Task: estimate the DFT (PBE) result for a 2D slab of WTe2 (tungsten ditelluride).
Answer: density of states within about 0.2 eV of the Fermi level 0.157 states/eV per atom

Q: What does DFT (PBE) give for HfN (space group P63/mmc) (at 10 GPa)?
A: The density of states within about 0.2 eV of the Fermi level is 0.245 states/eV per atom.

Q: What does DFT (PBEsol) give for hcp ruthenium (space group P63/mmc) ((11-20) biaxial strain, ε = -3.6%)?
A: The density of states within about 0.2 eV of the Fermi level is 0.742 states/eV per atom, the mean Fermi velocity is 6.869 10⁵ m/s, the energy relative to the unstrained cell is 86.74 meV/atom and the mean in-plane stress, positive in tension is -29.41 GPa.

Task: estimate the DFT-LDA result for BiVS4 (bismuth vanadium sulfide) (space group P-6m2) (uniaxial strain ε = +2.4% along [11-20]).
Answer: density of states within about 0.2 eV of the Fermi level 0.860 states/eV per atom, spin polarisation near the Fermi level -24.83 % and largest spin moment on one atom 0.507 μB

Task: estimate the LAK result for RhB (rhodium monoboride) (space group P63/mmc).
Answer: density of states within about 0.2 eV of the Fermi level 0.124 states/eV per atom

Q: What does DFT (PBE) give for the K-Au compound KAu5 (space group P6/mmm)?
A: The density of states within about 0.2 eV of the Fermi level is 0.225 states/eV per atom.

Task: estimate the DFT (PBEsol) result for the Fe-Co compound Fe5Co3 (space group Im-3m) ((111) biaxial strain, ε = -3%).
Answer: density of states within about 0.2 eV of the Fermi level 0.574 states/eV per atom, spin polarisation near the Fermi level -32.92 %, largest spin moment on one atom 2.614 μB, energy relative to the unstrained cell 31.17 meV/atom and mean in-plane stress, positive in tension -15.32 GPa

Q: What does WC give for the Fe-Ni compound FeNi5 (space group P-3m1) (external pressure of 4 GPa)?
A: The density of states within about 0.2 eV of the Fermi level is 1.350 states/eV per atom, the spin polarisation near the Fermi level is -74.40 % and the largest spin moment on one atom is 2.587 μB.